WNi (P21/m)
functional: r²SCAN
W 5d orbital occupancy per atom: 5.1
normalized first moment of the occupied W 5d projected density of states about E_F: -2.96 eV
Ni 3d orbital occupancy per atom: 8.8
normalized first moment of the occupied Ni 3d projected density of states about E_F: -2.29 eV

NbNiCu (Imm2)
functional: r²SCAN
Nb 4d orbital occupancy per atom: 4.5
normalized first moment of the occupied Nb 4d projected density of states about E_F: -2.79 eV
Ni 3d orbital occupancy per atom: 8.8
normalized first moment of the occupied Ni 3d projected density of states about E_F: -2.14 eV
Cu 3d orbital occupancy per atom: 9.6
normalized first moment of the occupied Cu 3d projected density of states about E_F: -3.68 eV

Hg3VO2F6 (C2/m)
functional: r2SCAN+U+rVV10
Hg 5d orbital occupancy per atom: 9.7
mean energy of the filled mercury 5d states measured from the valence band edge: -5.80 eV
V 3d orbital occupancy per atom: 2.7
mean energy of the filled vanadium 3d states measured from the valence band edge: -4.10 eV
O 2p orbital occupancy per atom: 5.1
mean energy of the filled oxygen 2p states measured from the valence band edge: -3.90 eV

CsCuGaF6 (Imma)
functional: r2SCAN+U
Ga 4p orbital occupancy per atom: 0.6
mean energy of the filled gallium 4p states measured from the valence band edge: -4.55 eV
F 2p orbital occupancy per atom: 5.7
mean energy of the filled fluorine 2p states measured from the valence band edge: -3.01 eV

Hf2ZrNiPd3As4 (Pm)
functional: r²SCAN
Hf 5d orbital occupancy per atom: 3.1
normalized first moment of the occupied Hf 5d projected density of states about E_F: -3.27 eV
Zr 4d orbital occupancy per atom: 3.0
normalized first moment of the occupied Zr 4d projected density of states about E_F: -3.04 eV
Ni 3d orbital occupancy per atom: 8.9
normalized first moment of the occupied Ni 3d projected density of states about E_F: -2.06 eV

Cr2P (P-62m)
functional: r²SCAN
Cr 3d orbital occupancy per atom: 5.1
normalized first moment of the occupied Cr 3d projected density of states about E_F: -2.21 eV
P 3p orbital occupancy per atom: 3.9
normalized first moment of the occupied P 3p projected density of states about E_F: -4.81 eV

GaSnTaO6 (P-31c)
functional: r²SCAN
Ga 4s orbital occupancy per atom: 0.5
mean energy of the filled gallium 4s states measured from the valence band edge: -5.85 eV
Ga 4p orbital occupancy per atom: 0.7
mean energy of the filled gallium 4p states measured from the valence band edge: -3.73 eV
Sn 5s orbital occupancy per atom: 0.6
mean energy of the filled tin 5s states measured from the valence band edge: -6.65 eV

IrSnBi (F-43m)
functional: r²SCAN
Ir 5d orbital occupancy per atom: 8.2
normalized first moment of the occupied Ir 5d projected density of states about E_F: -2.81 eV
Sn 5s orbital occupancy per atom: 1.5
normalized first moment of the occupied Sn 5s projected density of states about E_F: -7.60 eV
Sn 5p orbital occupancy per atom: 2.5
normalized first moment of the occupied Sn 5p projected density of states about E_F: -3.72 eV

BaCoIrGe2 (I-4m2)
functional: r²SCAN
Ge 4s orbital occupancy per atom: 1.6
normalized first moment of the occupied Ge 4s projected density of states about E_F: -8.98 eV
Ge 4p orbital occupancy per atom: 3.1
normalized first moment of the occupied Ge 4p projected density of states about E_F: -3.30 eV

Tl2AgGeCl5 (Cmc2_1)
functional: r2SCAN+rVV10
Tl 6s orbital occupancy per atom: 1.9
mean energy of the filled thallium 6s states measured from the valence band edge: -3.49 eV
Tl 6p orbital occupancy per atom: 0.8
Ag 4d orbital occupancy per atom: 9.9
mean energy of the filled silver 4d states measured from the valence band edge: -1.90 eV
Ge 4s orbital occupancy per atom: 1.9

Bi4Cu3V2O14 (P-1)
functional: r2SCAN+U
Bi 6s orbital occupancy per atom: 1.8
mean energy of the filled bismuth 6s states measured from the valence band edge: -8.41 eV
Bi 6p orbital occupancy per atom: 1.3
mean energy of the filled bismuth 6p states measured from the valence band edge: -3.73 eV
Cu 3d orbital occupancy per atom: 9.2
mean energy of the filled copper 3d states measured from the valence band edge: -3.49 eV

Ti2CuAs3 (P-4m2)
functional: r²SCAN
As 4p orbital occupancy per atom: 3.7
normalized first moment of the occupied As 4p projected density of states about E_F: -3.26 eV

Ca2MgCu3Sn4 (P-4m2)
functional: r²SCAN
Cu 3d orbital occupancy per atom: 9.8
normalized first moment of the occupied Cu 3d projected density of states about E_F: -3.10 eV
Sn 5s orbital occupancy per atom: 1.6
normalized first moment of the occupied Sn 5s projected density of states about E_F: -7.39 eV
Sn 5p orbital occupancy per atom: 3.5
normalized first moment of the occupied Sn 5p projected density of states about E_F: -2.53 eV

C10H6N2O2 (P-1)
functional: r2SCAN+rVV10
C 2p orbital occupancy per atom: 2.5
mean energy of the filled carbon 2p states measured from the valence band edge: -4.94 eV
H 1s orbital occupancy per atom: 0.6
mean energy of the filled hydrogen 1s states measured from the valence band edge: -5.51 eV
O 2p orbital occupancy per atom: 4.4
mean energy of the filled oxygen 2p states measured from the valence band edge: -4.39 eV

SrHfS3 (strontium hafnium sulfide) (C2/m)
functional: r2SCAN+rVV10
Hf 5d orbital occupancy per atom: 2.6
S 3p orbital occupancy per atom: 4.9
mean energy of the filled sulfur 3p states measured from the valence band edge: -2.07 eV

BaLa5Bi6 (C2/m)
functional: r2SCAN+rVV10
Ba 5p orbital occupancy per atom: 6.0
normalized first moment of the occupied Ba 5p projected density of states about E_F: -12.88 eV
La 5d orbital occupancy per atom: 1.9
La 4f orbital occupancy per atom: 0.1
normalized first moment of the occupied La 4f projected density of states about E_F: -0.66 eV
Bi 6s orbital occupancy per atom: 1.7